SrYAgSe3 (space group Cmcm, No. 63), free holes | r2SCAN + SOC | thermopower S with 1e+18 carriers/cm³ at 900 K 655 μV K⁻¹ | thermopower S with 1e+19 carriers/cm³ at 900 K 458 μV K⁻¹ | thermopower S with 1e+20 carriers/cm³ at 900 K 268 μV K⁻¹ | thermopower S with 1e+21 carriers/cm³ at 900 K 112 μV K⁻¹
Ag2HgGeS4 (space group Pc, No. 7), free holes | r2SCAN + SOC (remark: The undoped crystal's own electrons and holes change the coefficient by 10 μV/K or more up to 10¹⁹ per cm³ at 900 K, and the second set's often at heavier doping and lower temperature too. Those values hang on the gap, and on giving electrons and holes the same relaxation time. r2SCAN usually makes a gap too narrow. HSE06 gives these bands a gap of 1.54 eV) | thermopower S with 1e+18 carriers/cm³ at 300 K 550 μV K⁻¹ | thermopower S with 1e+19 carriers/cm³ at 300 K 357 μV K⁻¹ | thermopower S with 1e+20 carriers/cm³ at 300 K 191 μV K⁻¹ | thermopower S with 1e+21 carriers/cm³ at 300 K 69 μV K⁻¹
KC3O3 (space group Fddd) | r²SCAN | centre of the most intense infrared absorption band 1495 cm-1 | intensity of the strongest IR band 2803 km/mol | total IR intensity 5368 km/mol | highest polar longitudinal optical phonon frequency 1636 cm-1
orthorhombic cesium lead tribromide | r2SCAN+rVV10 (remark: without LO-TO splitting) | highest Γ-point phonon frequency 157 cm-1
Ba2SrTi3O9 (space group Cmm2, No. 35), free holes | HSE06 + SOC | maximum PF/τ at 300 K 13 ×10¹⁰ W/(m K² s) | maximum PF/τ at 600 K 31 ×10¹⁰ W/(m K² s) | maximum PF/τ at 900 K 53 ×10¹⁰ W/(m K² s)
ordered Rb1.5Na0.5BeF4 (space group P-3m1, No. 164), free holes | HSE06 + SOC (remark: The holes are so heavy that they may hop rather than move in bands, which the calculation assumes) | thermopower S with 1e+18 carriers/cm³ at 300 K 805 μV K⁻¹ | thermopower S with 1e+19 carriers/cm³ at 300 K 606 μV K⁻¹ | thermopower S with 1e+20 carriers/cm³ at 300 K 408 μV K⁻¹ | thermopower S with 1e+21 carriers/cm³ at 300 K 211 μV K⁻¹
silver gallium germanium sulfide (space group I-4, No. 82) | r²SCAN | n_o 2.398 | refractive index n_c (E ∥ c) 2.397
CuInSnSe4 (space group I-4) | r2SCAN and r2SCAN+rVV10 | clamped-ion dielectric permittivity ε(∞) 9.21 | ionic part of the relative permittivity 2.72 | index of refraction 3.03 | birefringence 0.037 | sub-bandgap reflectance 0.254 | electronic polarizability 32.2 Å³ per formula unit